When the sublimation 1/2 In2(C7H10F6NO2)2(Me)4(s) → InC9F6H16NO2(g) (C7H10F6NO2 has SMILES COCCNCC([O-])(C(F)(F)F)C(F)(F)F) (molecular crystal, SG P21/c, 2 f.u./primitive cell) is calculated with r2SCAN+rVV10//rev-vdW-DF2 (remark: the same calculation in rev-vdW-DF2 missed its lab check on differences between like compounds), the static sublimation energy without vibrational contributions is 151.1 kJ mol⁻¹ and the enthalpy of sublimation at 298 K is 143.9 kJ mol⁻¹. When CH4 over fluorinated rutile SnO2(110) bearing F at 4.7 nm⁻² in terminal and 4.7 nm⁻² in bridging sites (non-dissociative adsorption, θ = 0.78 nm⁻²) is calculated with ωB97M-V//r2SCAN+rVV10 (remark: not checked against measurements; depends on the slab's thickness), the Ead (negative values indicate attraction to the surface) is -0.17 eV. When the dissociative (e,2e) reaction of gas-phase CF3CH2OH leading to neutral CF2CH2OH and the F⁺ ion (parent molecule: 2,2,2-trifluoroethanol) is calculated with r2SCAN-D4//ωB97X-D3(BJ), the Eth (thermochemical, 0 K) is 22.79 eV. We ran r2SCAN+rVV10 on the band of the C-H stretch of CH bonded to two C and Hf (5 modes per cell) at the reacting site before the step O-H* + O-Hf(C5H5)(NMe2)2* → (O)2Hf(C5H5)(NMe2)* + HNMe2 (earlier: HfCp(NMe2)3 binds at O-H and loses NMe2 as HNMe2) on amorphous SiO2 with 4.1 OH/nm² (cell area 1.5 nm²) (remark: not checked against measurements; one small patch, and a learned potential made the glass) and found that its IIR per cell (E ⊥ surface) is 1.7 km/mol. We ran r2SCAN+rVV10 with spin–orbit coupling on substitutional Se on the W site in freestanding 2H-WSe2 monolayer (remark: an unsure charge correction; such values missed their lab check) and found that its (-/2-) thermodynamic transition level above the valence band edge is 2.00 eV, its (-/2-) thermodynamic transition level below the conduction band edge is -0.59 eV and its absolute (-1/-2) transition level (vacuum level = 0) is -3.09 eV. We ran PBEsol on a perovskite (CaTiO3)_8 cell with 1 O missing and Ga occupying 2 of the Ti positions (lowest-energy config. found, stress = 0, SG Pm, pseudocubic a ≤ b ≤ c, single domain, 0 K, const. strain) (remark: the same calculation in r2SCAN+rVV10 missed its lab check; functionals disagree over twofold along one direction; the cell is polar, so this may be a frozen ferroelectric's response; r2SCAN+rVV10 overestimates undoped CaTiO3's permittivity) and found that its average total (electronic + ionic) dielectric constant is 160, its εa(0) is 86.9, its static relative permittivity along the b axis is 83.0 and its c-axis static κ is 309. We ran HSE06 on r2SCAN geometries on an O atom (bonded to 2 In and 1 Zn at 1.94 to 2.14 Å) in amorphous In-Ga-Zn oxide (In:Ga:Zn = 3:1:2) (defect-free, quenched sample 5) (remark: such values missed their lab check; a learned potential made the glass; the sign means little, as η is near 1) and found that its ¹⁷O NMR quadrupolar coupling parameter C_Q is -6.02 MHz. When an adsorbed rhenium cluster of 3 atoms on clean α-Al2O3(0001) (lowest-energy structure lying parallel to the surface) is calculated with r2SCAN+rVV10, the shortest Re-Re distance in the cluster is 2.28 Å, the shortest adsorbate–O(surface) distance is 2.11 Å, the cluster charge by Bader (QTAIM) partitioning is 0.00 e, the total Hirshfeld spin moment of the cluster is 0.9 μB and the cluster–support adhesion energy, E_adh (gas-phase cluster fixed in the adsorbed geometry as reference, positive for binding) is 5.77 eV. When the gas-phase dissociation SH(OMe)⁻ → S(OMe) + H⁻ is calculated with ωB97M-V//ωB97X-D3(BJ) (remark: not checked against measurements), the reaction energy for dissociation at 0 K is 2.69 eV. We ran r2SCAN + T-matrix and Boltzmann transport on Be on Si's site in 4H-SiC (P63mc) (4H polytype, hexagonal (h) Si site, charge -2, no free-carrier scattering, 1e20 defects/cm³, averaged over directions) (remark: this method missed its lab check on dopants that give free carriers; the defect's scattering is probably a little low; the change in the bonds probably reaches beyond the atoms calculated) and found that its κL (300 K, boundary MFP 20 nm) is 28.2 W/mK, its κL (300 K, boundary MFP 100 nm) is 73.6 W/mK and its κL (300 K, boundary MFP 1000 nm) is 174 W/mK. When vacant O site near the boundary between Al2O3 and GaN(0001) (Al2O3/GaN interface #2 (N-polar, (000-1)), 1.1 Å on the amorphous Al2O3 side, bonded to 3 Al) is calculated with HSE06 (remark: one site in one model; the defect moves or rebonds away from this site; this method missed its lab check), the U_eff (q = 0) is 2.35 eV. When the first intermediate in the aqueous cleavage of the Si-N bond of Si(OH)2-NH in the ring Si(OH)2NH(SiH2NH)2 (a cluster model of silicon nitride) by HF with H3O⁺ (3 further explicit waters, etchant at 1 mol/L, its parts already together, associative path; at this point: adduct) is calculated with ωB97M-V/SMD//B3LYP-D4, the Wiberg bond index of the Si–N bond to the leaving group is 0.42, the central Si atomic charge (IAO) is 1.85 e, the IAO charge on the leaving N is -0.95 e and the Si-F Wiberg bond order (new bond) is 0.51. When interstitial carbon (C(i)) diffusion in TiAl3 (I4/mmm, tetragonal) (at the highest-energy saddle point for 3D diffusion, C coordinated by 1 Ti and 3 Al) is calculated with r2SCAN, the Bader charge on C is -2.55 e and the QTAIM atomic basin volume of C is 16.6 Å3. We ran DLPNO-CCSD(T)/CBS//B3LYP-D4 plus ωB97M-V/SMD solvation on the aqueous cleavage of the Si-Si bond of Si(OH)3-SiH3 (a cluster model of silicon) by OH⁻ (4 further explicit waters, etchant at 1 mol/L, associative path) (remark: this method missed its lab check; the change with temperature is unreliable) and found that its common logarithm of the transition-state theory (TST) rate per bond per second in 1 molar etchant at 80 °C is 3.9. We ran r2SCAN+rVV10 on wurtzite-structure Al0.67Sc0.33N containing 2.08 at.% calcium and 2.08 at.% hafnium relative to total cations (0 GPa, Al30Sc16HfCaN48 quasirandom supercell, single configuration) and found that its average volume per cation is 23.41 Å3, its c/a ratio is 1.520 and its mean dimensionless internal parameter, u is 0.3973. When Bi(Ga) in β-Ga2O3 (C2/m, monoclinic) (most stable configuration of each charge state) is calculated with r2SCAN (remark: the supercell may bias an open shell's anisotropy; not checked against measurements), the strain derivative of the defect formation energy, dE_f/dε, for biaxial tension in the (001) plane, q = +1, EF at the VBM is -227 meV/% and the first derivative of the defect formation energy with respect to tensile strain, [100] uniaxial stress, q = +1, Fermi level pinned at the top of the valence band is -37 meV/%. We ran r2SCAN + Landauer transport on Ru at the Σ5 (310)[001] symmetric tilt grain boundary in fcc Cu (sitting substitutionally on Cu positions, solute excess counted as 1.24 solute atoms per nm²) (remark: this method missed its lab check on pure metals' clean boundaries; what a magnetic solute adds depends strongly on the functional; the functionals differ on the solute's moment; may not be converged) and found that its RA_↑ is 0.419 fΩ m² and its spin-down channel area-specific resistance is 0.678 fΩ m². We ran r2SCAN+rVV10 on an antiparallel bilayer of SnSe2 in AbC CbA stacking (sites lettered from the bottom, anions in capitals) (remark: not checked against measurements) and found that its stacking energy ΔE_stack relative to the AbC AcB registry is 87.31 meV per unit cell and its interlayer spacing d (between the facing atomic planes) is 3.906 Å. We ran RPBE on rescaled rev-vdW-DF2 geometries on atomic Si on the Ru(10-10) surface (1.4 Si atoms/nm², most stable site) (remark: the same calculation in rev-vdW-DF2 missed its lab check on pure metals) and found that its adsorption energy (Si taken from solid Si, negative if exothermic) is -1.40 eV. We ran PBE0-D3(BJ)//ωB97X-D3(BJ) on the gas-phase dissociative electron attachment e⁻ + SnMe2F → SnMeF + CH3⁻ (remark: not checked against measurements) and found that its Eth (thermochemical, 0 K) is 1.42 eV. We ran PBEsol on a W(1 1 0) slab (Im-3m, cubic) (unreconstructed surface) (remark: not checked against measurements) and found that its workfunction is 4.90 eV. Experimentally, it has a work function of 5.27 eV ((110) face). When the dissociation of adsorbed CH3I into adsorbed CH3 and I on the Al/Ir-terminated IrAl(110) surface is calculated with r2SCAN+rVV10//rev-vdW-DF2 (remark: not checked against measurements), the ΔE_rxn (species adsorbed separately) is -1.22 eV. We ran RPBE on r2SCAN geometries on interstitial cobalt (Co(i)) diffusion in Ti (P63/mmc, hexagonal) (remark: the same calculation in r2SCAN missed its lab check; a lower path may be missing) and found that its height of the highest saddle point above the substitutional configuration of the diffusing atom is 0.83 eV. When a C dangling bond back-bonded to three Si atoms near the interface of SiO2 on the polar faces of 4H-SiC (model 2) (at a depth of 0.9 Å in 4H-SiC, measured from interface 2 between its C face (000-1) and SiO2) is calculated with TASK (remark: one site in one model; one charge is only metastable; the same calculation in HSE06 failed its lab check), the +1/0 CTL referenced to the 4H-SiC VBM is -0.40 eV.